First-principles data

When Cu2HgGeS2Te2 (Fmm2) is calculated with r2SCAN+SOC, the volume per atom is 24.1 Å^3/atom.
When Rh3AgGa2 (P4/mmm, No. 123) is calculated with r2SCAN+SOC, the volume per atom is 14.2 Å^3/atom.
When Ni2InAuSn2 (P-4m2, No. 115) is calculated with BEEF-vdW, the E_form is -0.11 eV per atom.
When Mo2Al (I4/mmm, No. 139) is calculated with WC, the near-Fermi-level density of states (DOS, window half-width ≈ 0.2 eV) is 0.817 states/eV per atom and the avg. Fermi velocity vF is 3.332 10⁵ m/s.
We ran HSE06 on CdSnS2 (C2/m, No. 12) and found that its calculated min. direct gap is 1.144 eV.
When Li6YLuAs4 (C2/m) (+2% biaxial strain in the (100) plane) is calculated with PET-OMat-S (machine-learned potential), the ΔE vs. the undeformed cell is 5.854 meV atom⁻¹ and the mean in-plane stress σ∥ (positive = tensile) is 2.591 GPa.
We ran PET-OMat-S (machine-learned potential) on YIn2GaN4 (P-42m) and found that its compression modulus is 122 GPa.
When CdHfN2 (I-42d, No. 122) is calculated with LAK (remark: doubtful), the directional harmonic mean hole mass ⟨1/mh*⟩⁻¹ is 1.072 mₑ.